compound & symmetry & method & remark & formation energy from the elements [eV/atom] \\
\hline
NbSeTe & #160 & LDA & - & -0.66 \\
RhAg2Br6 & #162 & r2SCAN+rVV10 & doubtful: it includes the strain energy of another functional's geometry & -0.64 \\
NiCa2Si3 & #189 & SOGGA & doubtful: it includes the strain energy of another functional's geometry & -0.54 \\
trigonal ZrLi2F6 & - & r2SCAN+D3(BJ)-ATM & - & -3.71 \\
Cd5ZnS5Se & #3 & PET-OMAD-S (machine-learned potential) & - & -0.65 \\
AuPtCu7 & #44 & BEEF-vdW & doubtful: it includes the strain energy of another functional's geometry & -0.03 \\
HfIn2Cl2Br4 & #12 & HSE06 & - & -1.37 \\
Cs3TcO4 & I-42m & HSE06 & - & -1.57 \\